r²SCAN predicts that Hf5ZrSn2Ge (No. 38) has a longest distance from Zr to its first shell of neighbours of 3.338 Å. r²SCAN predicts that Ba3ZrTi2O9 (No. 38) (pressurized to 12 GPa) has a longest distance from Zr to its first shell of neighbours of 2.071 Å and a change in volume of -5.903 %. r2SCAN+rVV10 predicts that ZrHfSe2Te2 (No. 10) (under uniaxial strain of +3% in the [100] direction) has a longest distance from Zr to its first shell of neighbours of 2.904 Å and a mean transverse strain of -0.206 %. r2SCAN+D3(BJ) predicts that HfZr3S3Se5 (Cm) (at 8 GPa) has a longest distance from Zr to its first shell of neighbours of 2.647 Å and a change in volume of -13.79 %. HSE06 gives Cs2Cu2ZrTe4 (No. 21) ((001) in-plane biaxial strain of -1.5%) a longest distance from Zr to its first shell of neighbours of 2.721 Å and a strain normal to the (001) plane of 0.845 %. r²SCAN gives ZrPd2NiSi4 (No. 6) ((100) in-plane biaxial strain of +1.5%) a longest distance from Zr to its first shell of neighbours of 3.264 Å and a strain normal to the (100) plane of -1.876 %. HSE06 predicts that Sr2Zr3O8 (No. 12) (pressurized to 8 GPa) has a longest distance from Zr to its first shell of neighbours of 2.197 Å and a change in volume of -6.114 %. r²SCAN gives HfZrAg8 (C2/m) (+3.6% uniaxial strain along [100]) a longest distance from Zr to its first shell of neighbours of 3.033 Å and a mean transverse strain of -1.199 %.